Calculated properties

## Cu2O13Ti6 in C2/m, no. 12
r²SCAN results
net magnetic moment: 0.00 μB per atom

## AgAl17O32Zn6 in P-42m, no. 111
r²SCAN results
net magnetic moment: 0.00 μB per atom

## Fe3Ir2 in C2/m, no. 12
r²SCAN results
net magnetic moment: 0.00 μB per atom

## Ba2CeO6Tc in Fm-3m, no. 225
r2SCAN+U results
net magnetic moment: 0.00 μB per atom

## Bi3Co in P2_1/c, no. 14
r2SCAN+rVV10 results
net magnetic moment: 0.00 μB per atom

## Al2AsP in I-42d
HSE06+D3 results
net magnetic moment: 0.00 μB per atom

## Al5Mo7N14 in C222_1, no. 20
r²SCAN results
net magnetic moment: 0.00 μB per atom

## CaFe4P2 in P4_2/mnm, no. 136
r²SCAN results
net magnetic moment: 1.51 μB per atom

## MgNiO2 in P4/mmm, no. 123
r2SCAN+U results
net magnetic moment: 0.00 μB per atom

## MoO6RhY in P-31c, no. 163
r²SCAN results
net magnetic moment: 0.00 μB per atom

## AgMg3O12P3Pd in C2/c, no. 15
r2SCAN+rVV10 results
net magnetic moment: 0.00 μB per atom

## C48La9O8 in R-3m, no. 166
r2SCAN+rVV10 results
net magnetic moment: 0.00 μB per atom

## Ca2O12Si3ThZn2 in I4_1/acd, no. 142
r²SCAN results
net magnetic moment: 0.00 μB per atom

## Co4Sn6Tm in I-42m, no. 121
r²SCAN results
remark: 4f moments left out
net magnetic moment: 0.12 μB per atom

## Ba4SrH4(CN2)3 in P4/mbm, no. 127
HSEsol results
net magnetic moment: 0.00 μB per atom

## BLiO5Te in P2_1/c, no. 14
r²SCAN results
net magnetic moment: 0.00 μB per atom

## W6Al4Ge3Si4 in I4/mmm
r²SCAN results
net magnetic moment: 0.00 μB per atom

## Zn3Sc3N5 in P63/mmc
r²SCAN results
net magnetic moment: 0.00 μB per atom

## Bi4CGe5O18 in Pm, no. 6
r2SCANh results
net magnetic moment: 0.00 μB per atom

## B6Li in Pm-3m, no. 221
r²SCAN results
net magnetic moment: 0.00 μB per atom

## BaFO4PZn in P2_1/c, no. 14
r²SCAN results
net magnetic moment: 0.00 μB per atom

## Hg3S2Se4Zn3 in I-42d, no. 122
r2SCAN+rVV10 results
net magnetic moment: 0.00 μB per atom

## Ag3GaSc4 in P4/mmm, no. 123
r²SCAN results
net magnetic moment: 0.00 μB per atom

## Ir10Cu2Au16Be12Cd2Al3 in C2/m
r²SCAN results
net magnetic moment: 0.00 μB per atom

## As3Ge2LiO12 in R-3c, no. 167
r2SCAN+rVV10 results
net magnetic moment: 0.00 μB per atom

## BiAs3O6 in P-1
HSE06 results
net magnetic moment: 0.00 μB per atom

## ordered Cs0.5Li0.5AlTeS in C2/m, no. 12
r2SCAN+rVV10 results
net magnetic moment: 0.00 μB per atom

## CuIn6Rh5 in Pmmn, no. 59
r2SCAN+rVV10 results
net magnetic moment: 0.00 μB per atom

## ordered BeTe0.5Se0.5 in Pca2_1, no. 29
r2SCAN+rVV10 results
net magnetic moment: 0.00 μB per atom

## Hg2Mg5Rh4 in I4/mmm, no. 139
r²SCAN results
net magnetic moment: 0.00 μB per atom

## AlCu in Pmma, no. 51
r²SCAN results
net magnetic moment: 0.00 μB per atom

## ThGeO in Pmmm
r²SCAN results
net magnetic moment: 0.00 μB per atom